Simulation summary

Calculations on Pb7Bi4Se13 in C2/m with r2SCAN+rVV10 yield a density of 7.87 g/cm³, an energy above competing phases of 6 meV/atom and a cohesive energy of 3.36 eV/atom. In the lab, it shows a density of 8.06 g/cm³ (monoclinic, single crystal, 100 K, calculated from X-ray cell, X-ray diffraction).
With DFT-r2SCAN, we obtain for Pt2 Se3 in C2/m, monoclinic a density of 9.34 g/cm³, an energy above competing phases of 158 meV/atom, a cohesive energy of 4.06 eV/atom and a states at Fermi level of 0.20 per eV per atom.
With r2SCAN+rVV10, we obtain for spinel MgSc2Te4 a density of 4.74 g/cm³, an energy above competing phases of 8 meV/atom and a cohesive energy of 4.21 eV/atom.
Calculations on Hf1 Mo1 O4 in C2/m, monoclinic with r2SCAN+U yield a density of 7.72 g/cm³ and an energy above competing phases of 56 meV/atom.